## EuLiO2 in Pnma, orthorhombic, (100) slab, 16.9 Å thick film
DFT-r2SCAN results
net magnetic moment μ: 1.50 μB/atom

## Ni2Co5, (001) thin film, slab thickness ca. 11 Å, Miller indices {210} referred to the underlying cubic lattice
HISS results
remark: doubtful: the run may have ended in a false, metastable or unconverged electronic or spin state
net magnetic moment μ: 1.57 μB/atom

## BaYCo4P4 in P4/mmm, (101) surface, 3.5 Å film
TASK results
remark: doubtful
net magnetic moment μ: 0.37 μB/atom

## Pt2Fe in I4/mmm, tetragonal, (001) slab, 17.0 Å thick film
WC results
net magnetic moment μ: 1.21 μB/atom

## Co3Nb in R-3m, rhombohedral, (0001) slab, 8.2 Å thick film
DFT-PBEsol results
net magnetic moment μ: 0.56 μB/atom

## CoBr2 in P-3m1, sheet, 1 layer
rVV10 results
net magnetic moment μ: 1.00 μB/atom

## AlPtMnTi in F-43m, cubic, (110) slab, 4.2 Å thick film
DFT-PBEsol results
remark: doubtful
net magnetic moment μ: 0.48 μB/atom

## NiCo4 in Immm, orthorhombic, (001) slab, 18.3 Å thick film
DFT-r2SCAN results
net magnetic moment μ: 1.60 μB/atom

## ordered Sr0.5Ca0.5Ni2F6 in C2/m, monoclinic
BLYP results
net magnetic moment μ: 0.44 μB/atom

## Nb2Fe2O7 in C2/m, monoclinic, (010) slab, 8.1 Å thick film
MVS results
net magnetic moment μ: 0.73 μB/atom

## Mo2CrC2 in C2/m, monoclinic
r2SCAN+SOC results
net magnetic moment μ: 0.41 μB/atom

## FeRh2Ge, (100) film, about 8 Å thick (on the ordered crystal's own axes), with Mn for the outermost Fe
HSE12 results
net magnetic moment μ: 1.22 μB/atom

## CrLiGe2O6 in C2/c, monoclinic, (001) slab, 10.2 Å thick film
HSE12 results
net magnetic moment μ: 0.30 μB/atom

## Os2PuSi2 in I4/mmm, tetragonal
DFT (LDA) results
net magnetic moment μ: 0.98 μB/atom

## Mn2Co3Al in Cmmm
DFT-HSE06 results
net magnetic moment μ: 1.78 μB/atom

## RbKMn2Cl6 in Cmmm
DFT-r2SCAN results
net magnetic moment μ: 1.00 μB/atom